{"formula": "Sr4Ni2O7", "sg": "Cmce", "xc": "r²SCAN", "maximum site-projected spin moment [μB]": 0.930}
{"formula": "VTaO2Se2", "sg": "Cmmm", "xc": "PBE", "maximum site-projected spin moment [μB]": 1.527}
{"formula": "Pr₂O₃ (praseodymium(III) oxide)", "sg": "P6/mmm, hexagonal", "xc": "PBEsol", "maximum site-projected spin moment [μB]": 1.847, "structural energy difference relative to the P-3m1 form [meV/atom]": 212.7}
{"formula": "Cs4Fe2S5", "sg": "Cm", "xc": "r²SCAN", "remark": "not the ground state", "maximum site-projected spin moment [μB]": 3.345}
{"formula": "Li₂MnNiO₄", "sg": "Imma, orthorhombic", "xc": "PBE+U", "maximum site-projected spin moment [μB]": 3.110}
{"formula": "Li₆Ti₂VF₁₈", "sg": "P-3, trigonal", "xc": "PBE+U", "maximum site-projected spin moment [μB]": 0.990}
{"formula": "V₄Fe₃AgO₁₂", "sg": "R-3, rhombohedral", "xc": "PBE+U", "maximum site-projected spin moment [μB]": 3.700}
{"formula": "Li₃Mn₃SbO₈", "sg": "C2/m, monoclinic", "case": "+3.6% isotropic strain within the (001) plane", "xc": "LAK", "maximum site-projected spin moment [μB]": 4.499}
{"formula": "Fe₂PtBC", "sg": "Cmcm, orthorhombic", "xc": "PBE", "maximum site-projected spin moment [μB]": 1.490}
{"formula": "VOCl", "case": "sheet, -1% biaxial strain in its plane", "xc": "r²SCAN", "maximum site-projected spin moment [μB]": 1.876, "ΔE vs. the undeformed cell [meV/atom]": 2.382, "mean in-plane 2D stress (positive = tensile) [N/m]": -1.587}
{"formula": "MnPTe₃", "sg": "C2, monoclinic", "xc": "rev-vdW-DF2", "maximum site-projected spin moment [μB]": 2.492}
{"formula": "La₂CoNbS₆", "sg": "P4/mmm, tetragonal", "xc": "PBE", "remark": "doubtful", "maximum site-projected spin moment [μB]": 0.063}